tetragonal LaCuOSe(100)/hexagonal WSe2(0001) was studied in r²SCAN+rVV10 with HSE06 band edges, where its valence offset (film less substrate) equals 0.606 eV and its conduction offset (film less substrate) equals 1.81 eV. Within r²SCAN+rVV10 with HSE06 band edges, SnSe(100) (Pnma)/NaCl-type NaI(110) is found to have a valence offset (film less substrate) of 1.28 eV and a conduction offset (film less substrate) of -2.21 eV. orthorhombic PdSe2(001)/hexagonal MoSe2(0001) was studied in r²SCAN+rVV10 with HSE06 band edges, where its valence offset (film less substrate) equals 0.484 eV. cubic Cu3NbSe4(110)/cubic BaSnO3(110), lattice match 2 was studied in r²SCAN+rVV10 with HSE06 band edges, where its valence offset (film less substrate) equals 2.54 eV and its conduction offset (film less substrate) equals 2.10 eV. Within r²SCAN+rVV10 with HSE06 band edges, cubic ZnTe(110)/orthorhombic GeSe(001) is found to have a valence offset (film less substrate) of -0.441 eV and a conduction offset (film less substrate) of 0.261 eV. R-3 ZnPdF6(01-12) on R-3c IrF3(01-12) was studied in r²SCAN+rVV10 with HSE06 band edges, where its valence offset (film less substrate) equals -2.29 eV and its conduction offset (film less substrate) equals -1.62 eV. Within r²SCAN+rVV10 with HSE06 band edges, orthorhombic Sr3Sn2O7(100)/cubic GaAs(100) is found to have a valence offset (film less substrate) of -3.04 eV and a conduction offset (film less substrate) of -0.220 eV. Within r²SCAN+rVV10 with HSE06 band edges, cubic Ba2MgWO6(110)/cubic Ge(110), lattice match 2 is found to have a valence offset (film less substrate) of -4.12 eV and a conduction offset (film less substrate) of -0.498 eV. cubic BaF2(110)/tetragonal CuGaSe2(110) was studied in r²SCAN+rVV10 with HSE06 band edges, where its valence offset (film less substrate) equals -4.25 eV and its conduction offset (film less substrate) equals 3.22 eV. hexagonal CuAlO2(10-10)/cubic TlBr(100) was studied in r²SCAN+rVV10 with HSE06 band edges, where its valence offset (film less substrate) equals -0.837 eV and its conduction offset (film less substrate) equals 0.816 eV. cubic LiCl(100)/hexagonal MoTe2(0001) was studied in r²SCAN+rVV10 with HSE06 band edges, where its valence offset (film less substrate) equals -2.64 eV and its conduction offset (film less substrate) equals 4.04 eV. Pnnm OsP2(010) on Fm-3m Li2Te(111) was studied in r²SCAN+rVV10 with HSE06 band edges, where its valence offset (film less substrate) equals -0.0150 eV and its conduction offset (film less substrate) equals -1.56 eV.